compound; system; functional; remark; equilibrium coverage (200 °C, under 10 Pa of NH3) [per nm²]; equilibrium coverage (300 °C, under 10 Pa of NH3) [per nm²]; equilibrium coverage (400 °C, under 10 Pa of NH3) [per nm²]
surface-bound NH3 on the (100) facet of rhodium; cell cross-section 1.16 nm^2; harmonic free energies on RPBE//rev-vdW-DF2; rough, and ignores reactions; 0.0; 0.0; 0.0